ScSi2TaO8 [I-4m2, tetragonal], +0.75% (110) biaxial strain | DFT (PBEsol) | average electron effective mass: 1.51 mₑ